Calculated properties

[DFT (r2SCAN)] V2NbN in C2/m: atomic volume = 12.4 Å^3/atom
[PET-MAD-S 1.6 (machine-learned potential)] Zn6Te5O in P31m: atomic volume = 24.8 Å^3/atom